MnAl2O4 (Imma) by r2SCAN+U -> net magnetic moment 0.00 μB per atom
Nb2Mn4Al3C3 (niobium manganese aluminum carbide) (C2/c) by DFT (r2SCAN) -> net magnetic moment 0.00 μB per atom
Y-Mn-Ir compound Y3MnIr8 (R3m) by DFT (r2SCAN) -> net magnetic moment 0.00 μB per atom
Cs3Zn2CoF9 (cesium zinc cobalt fluoride) (R-3m) by r2SCAN+U -> net magnetic moment 0.20 μB per atom
SrNb5Se8 (strontium niobium selenide) (C2/m) by DFT (r2SCAN) -> net magnetic moment 0.00 μB per atom
CaFe3(CO3)4 (R3) by r2SCAN+U -> net magnetic moment 0.00 μB per atom
Ba8PtP2 (barium platinum phosphide) (C2/m) by DFT (r2SCAN) -> net magnetic moment 0.18 μB per atom
V-Ir compound VIr7 (Fm-3m) by DFT (r2SCAN) -> net magnetic moment 0.07 μB per atom